Calculations on the recoil ejection of SiF3 from the surface of non-crystalline SiO2 with OH, rearranged, then with added HF at an areal density of 5.5 nm⁻² (1.45 nm² cell, 0 K, one simulation of a 23.74 eV kick along the outward normal to the whole SiF3 unit, which is anchored by 2 Si-O bonds and whose Si sits 1.77 Å below the top atom) with r2SCAN molecular dynamics (remark: a learned potential made the glass) yield a greatest force pulling the SiF3 back of 7.61 eV/Å, a rise of the SiF3 at the greatest force of 0.78 Å, an angle of its flight from the normal (as the SiF3 comes clear) of 22 degrees, a kinetic energy of its lateral motion (as the SiF3 comes clear) of 0.73 eV, a kinetic energy of its rotation and vibration (as the SiF3 comes clear) of 1.76 eV and a kinetic energy of the slab (as the SiF3 comes clear) of 3.46 eV.